First-principles data

Task: estimate the PBEsol ΔSCF on r2SCAN+rVV10 geometries result for an O atom (bonded to H and C, and to Ga of the surface; donating an H bond to O) of intact adsorbed hexafluoroacetylacetone (enol) on bare β-Ga2O3 (010) surface (adsorbed at an areal density of 0.73/nm²) (remark: not checked against measurements; the surface is metastable, as it has a lower form; at best metastable, as a reacted form is lower; a bond of the surface opens).
Answer: core-level O 1s binding-energy shift relative to O bonded to H and C in gaseous Hhfac -0.93 eV

Q: What does r2SCAN meta-GGA give for Sc in solid solution in Ta4N5 (#87) (Δμ_i ≤ 0 and vacancy E_f ≥ 0 as the only bounds on the rich limits, no limits from other compounds) (remark: not checked against measurements; this route is in doubt)?
A: The equilibrium E_a for interstitial diffusion from the ground-state site, Ta-rich is 5.49 eV and the equilibrium E_a for interstitial diffusion from the ground-state site, N-rich is 7.45 eV.

Q: What does r2SCAN+rVV10 give for a capacitor stack at 0 V (film: wurtzite Al0.67Sc0.33N (0001), both electrodes: Ru (0001)) (8 cation planes thick, ordered alloy with zigzag chains of the rarer cation, hcp Ru strained to fit the film, abrupt single-domain model, with 1/3 N removed for each outermost cation at its top interface, polarized toward the top interface) (remark: the same calculation in HSE06 missed its lab check)?
A: The electron SBH at the interface on the tail side of the polarization vector is 1.37 eV, the electron SBH at the interface on the head side of the polarization vector is 0.84 eV, the depth of the valence-band maximum below the electrode Fermi level (P away from the interface) is 1.83 eV and the hole Schottky barrier height with polarization pointing toward the interface is 2.36 eV.

Q: What does HSE06 hybrid DFT give for a carbon-for-boron substitution adjacent to hydrogen at an interstitial site (C_B–H_i) in BN (#216) (-1 charge state, S = 1/2, symmetry close to Cs) (remark: this charge is never the stable one)?
A: The total net spin on boron atoms is 0.15 electrons, the total net spin on carbon atoms is 0.45 electrons, the total net spin on hydrogen atoms is 0.01 electrons and the total net spin on nitrogen atoms is 0.38 electrons.

Q: What does HSE06 hybrid DFT give for a lanthanum-for-zirconium substitution adjacent to an oxygen vacancy (La_Zr–V_O) in monoclinic ZrO2 (#14) (charge 0, spin 1/2, on the O site with 3 Zr at a mean 2.09 Å, about C1 symmetry, nucleus: Zr with 7 O at 2.04 to 2.29 Å, 3.46 Å from the atom with the most spin) (remark: hardly checked against measurements for such a metal; much of the isotropic part may be the PAW potential's error; the isotropic part is numerically unsure by about 3 MHz; the orbital term is left out, and may be large; the isotropic part lacks core polarization)?
A: The ⁹¹Zr Fermi contact term A_iso is -8.24 MHz.

Task: estimate the ωB97M-V//ωB97X-D3(BJ) result for the gas-phase dissociation ScCl3(py)⁻ → ScCl2(py) + Cl⁻ (py: pyridine) (remark: not checked against measurements).
Answer: energy change on dissociation at 0 K 3.07 eV

Task: estimate the r2SCAN molecular dynamics result for one impact of a neutral 25 eV Ar atom on initially bare TiN(100), after adding 8.4 Cl per nm² (along the surface normal, aimed 0.1 Å off the outermost atom (Cl), line of flight 0.10 Å from Cl located 2.2 Å above the top and 0.10 Å from Ti at the top, substrate at 0 K) (remark: not checked against measurements; one trajectory, not a mean).
Answer: residual broken-bond count in the slab 0.00

Q: What does HSE06-D3(BJ) give for the band of the antisymmetric C-H stretch of CH3 bonded to Mg and Si (mixed with the antisymmetric C-H stretch of CH3 bonded to Si; 2 modes per cell) at the reacting site after the step SiMe3(NMe2) → SiMe3* + NMe2* on uncovered MgO(100) (cell area 1.4 nm²) (remark: the product may have lower forms)?
A: The mean bond length ⟨r⟩ of the stretching bonds is 1.094 Å.

Task: estimate the rev-vdW-DF2 result for H transfer from adsorbed CH3CH2I to the surface, leaving adsorbed CH2CH2I, on Rh(111) already bearing 1.9 MeCp ligands per square nanometer (surface cell area 1.57 nm²) (remark: this method missed its lab check on clean surfaces' barriers; only an estimate, as no saddle converged; a reactant or product has no intact minimum; the clean surface's cell may differ in width; further bonds break past the saddle).
Answer: ΔE_a,app (covered − clean), with gas-phase reference states 0.94 eV

Task: estimate the r2SCAN+rVV10 result for the reaction Na-O + H2 → Na-H + H-O of one molecule with one Na-O bond in Na2Si2O5 in the amorphous state (one representative site: d(Na–O) = 2.24 Å, attacked Na neighbors 5 O, leaving O neighbors 1 Si + 3 Na, ∠Na–O–X = 86°, 116°, 120° from this bond) (remark: not checked against measurements; a learned potential made the glass; other bonds change too; the search is unsure in glasses with a metal; includes a lasting rearrangement of the glass).
Answer: energy of the pre-reaction complex relative to the gas-phase molecule and the bare glass 0.79 eV

Q: What does B3LYP-D4/C-PCM give for the aqueous cleavage of the Si-N bond of SiF3-NHSiH3 (a cluster model of silicon nitride) by H3PO4 (1 further explicit water, etchant at 1 mol/L, associative path) (remark: this method missed its lab check; ωB97M-V's Si-N barriers are far below those from measured etch rates)?
A: The Gibbs free energy at 25 °C of the upper point relative to the lower point (points taken from the ωB97M-V barrier) is 55.1 kJ mol⁻¹.

Task: estimate the HSE06 hybrid DFT result for a near-interface arsenic vacancy in the HfO2/Ga-terminated GaAs(001) stack (1.8 Å into the GaAs from interface 1, the upper cation-terminated (001) face of GaAs against HfO2, at a site bonded to 4 Ga, Fermi level at the VBM of GaAs, against grey As) (remark: one site in one model; the defect moves or rebonds away from this site; not converged with the cell's size; not checked against measurements).
Answer: formation energy (q = -3) 6.05 eV